Crystal & Space group & Case & Functional & Result \\
\hline
AlVMoO₇ & Pnma, no. 62 & - & r2SCAN meta-GGA & Li insertion capacity 46 mAh/g; average lithium insertion voltage 2.54 V \\
FeAsO4 & Imma & element: Li & r2SCAN+U & Li insertion capacity 68 mAh/g \\
murdochite-type Ni6MnO8 & Fm-3m & - & derived from the filling of voids (a learned potential's choice of filling) & Li insertion capacity 49 mAh/g \\
CoPO₄ & Cc, no. 9 & - & derived from the filling of voids (a learned potential's choice of filling) & Li insertion capacity 167 mAh/g \\